## F-43m phase of GaSb with Be-for-Ga substitution at 6.25% of the Ga positions (doping level 1.1×10²¹ cm⁻³), regular array of uncharged dopant atoms, r2SCAN+rVV10-optimized cell of the undoped host, spin-orbit effects omitted
LAK on r²SCAN geometries results
remark: not checked against measurements
penetration of the Fermi level into the valence band: 0.383 eV
depth of the Fermi level below the CBM: 1.197 eV